DFT results

r²SCAN with HSE06 band edges predicts that zinc at an interstitial site (Znᵢ) in diamond cubic Si (Fd3̄m, No. 227) (remark: a lower state may be missing) has a (0/+) charge transition level above the VBM of 0.86 eV and a (0/+) charge transition level below the CBM of 0.28 eV. HSE06 hybrid DFT gives a copper atom occupying a silicon lattice site (Cu_Si) in 4H-CSi (at the h site of Si, total magnetic moment 1 μ_B for q = -2 and 0 μ_B for q = -3) a (3−/2−) charge transition level above the VBM of 2.76 eV and a (3−/2−) charge transition level below the CBM of 0.38 eV. DD-RSH-CAM gives a carbon atom occupying a tungsten lattice site (C_W) in monoclinic O₃W (P2₁/c, No. 14) a (2−/2+) charge transition level above the VBM of 2.48 eV and a (2−/2+) charge transition level below the CBM of 1.39 eV. r2SCAN meta-GGA gives O-site N in amorphous In-Ga mixed oxide ([In]:[Ga] = 2:1) (parent site O, CN = 3: Ga (1.83 Å), In (2.11 Å), In (2.19 Å)) (remark: a learned potential made the glass; not checked against measurements, and a related check on crystals missed; one site in one model) a (−/+) charge transition level above the VBM of 1.06 eV. DD-RSH-CAM predicts that a tungsten atom occupying a hafnium lattice site (W_Hf) in polar orthorhombic HfO₂ (Pca2₁, No. 29) (remark: spin-orbit coupling matters here, and is left out; less sure for a partly filled d or f shell) has a (3−/−) charge transition level above the VBM of 6.02 eV, a (3−/−) charge transition level below the CBM of 1.09 eV, a (4−/3−) charge transition level above the VBM of 6.16 eV and a (4−/3−) charge transition level below the CBM of 0.94 eV. DD-RSH-CAM predicts that a cobalt atom occupying a titanium lattice site (Co_Ti) in cubic O₃SrTi (Pm3̄m, No. 221) (remark: not converged with the cell's size; less sure for a partly filled d or f shell; this method missed its lab check) has a (3−/2−) charge transition level above the VBM of 3.33 eV and a (3−/2−) charge transition level below the CBM of 0.94 eV. r2SCAN meta-GGA predicts that a manganese atom occupying a titanium lattice site (Mn_Ti) in anatase (O₂Ti) (energetically preferred configuration in each charge state) (remark: not checked against measurements) has a (−/0) charge transition level above the VBM of 2.13 eV, a pressure coefficient of the (0/-1) transition level relative to the valence band maximum of 28 meV/GPa and a rate of change with pressure of E_C − E_T for the (0/-1) level of -31 meV/GPa. HSE06 hybrid DFT predicts that Ge_S defect in a free-standing 1T-HfS₂ monolayer (remark: depends on the cell's size; a charge is only barely stable; such values missed their lab check) has a (0/+) charge transition level above the VBM of 1.56 eV, a (0/+) charge transition level below the CBM of 0.62 eV and a Fermi-level position of the +1/0 charge-state transition, with the vacuum level as zero of -5.50 eV. HSE06 hybrid DFT predicts that Al substituting for N in free-standing single-layer h-BN (remark: the same atoms are lower as another defect; such values missed their lab check) has a (0/+) charge transition level above the VBM of 1.44 eV, a Fermi-level position of the +1/0 charge-state transition, with the vacuum level as zero of -5.13 eV, a (−/0) charge transition level above the VBM of 4.46 eV and a Fermi-level position of the 0/-1 charge-state transition, with the vacuum level as zero of -2.10 eV. dielectric-dependent range-separated hybrid r²SCAN gives H_ad–Mo_W complex, free-standing 2H-phase WS₂ single layer (remark: the same atoms are lower as another defect; such values missed their lab check) a (0/+) charge transition level above the VBM of 1.35 eV, a (0/+) charge transition level below the CBM of 1.58 eV and a Fermi-level position of the +1/0 charge-state transition, with the vacuum level as zero of -5.09 eV. HSE06 hybrid DFT predicts that carbon at an interstitial site (Cᵢ) in corundum (Al₂O₃) (overall spin moment 1 μB when the defect charge is +3, 0 μB when it is +2) (remark: the same atoms are lower as another defect) has a (2+/3+) charge transition level above the VBM of 2.39 eV and a (2+/3+) charge transition level below the CBM of 5.72 eV. G0W0 from r²SCAN + r²SCAN relaxation energies predicts that a copper atom occupying a gallium lattice site (Cu_Ga) in α-Ga₂O₃ (remark: less sure for a partly filled d or f shell; a charge may not be stable; the host's gap may be too narrow; a doubtful quasiparticle; not converged with the cell's size; not checked against measurements) has a (2−/−) charge transition level above the VBM of 5.32 eV.